Simulation summary

With GGA-PBE, we obtain for AlV4C3 in No. 194 (cell parameters taken from Nb4AlC3) a mean distance to the nearest neighbour of 2.250 Å and a mean distance from the V site to its first shell of neighbours of 2.163 Å.
With r²SCAN, we obtain for B5AlN3Sb3 in No. 6 a calculated band gap of 0.0 eV.
With MACE-MPA-0+D3(BJ) (machine-learned potential), we obtain for SnPtS2Se2 in P3m1 (+1.2% uniaxial strain along [1-100]) a volume of 22 Å³ per atom.
Calculations on InBP2 in No. 12 with SCAN (remark: doubtful: it includes the strain energy of another functional's geometry) yield a formation energy of 0.0 eV per atom.